- orthorhombic AsLaS(010) surface (Pnma, #62), 5.9 Å thin film: r²SCAN mean distance to the nearest neighbour 2.739 Å, distance between the film's outermost nuclei 3.934 Å, shortest distance between two atoms 2.687 Å
- Ni2AgCu5 (Pmm2), (110) surface, 8.3 Å film: r²SCAN mean distance to the nearest neighbour 2.479 Å, distance between the film's outermost nuclei 6.728 Å, shortest distance between two atoms 2.435 Å
- orthorhombic Nb3RuTa2(010) surface (Cmmm, #65), 6.8 Å thin film: r²SCAN mean distance to the nearest neighbour 2.746 Å, distance between the film's outermost nuclei 4.594 Å, shortest distance between two atoms 2.644 Å
- tetragonal CoFeSn4(100) surface (I422, #97), 9.5 Å thin film: GGA-PBEsol mean distance to the nearest neighbour 2.578 Å, distance between the film's outermost nuclei 8.571 Å, shortest distance between two atoms 2.546 Å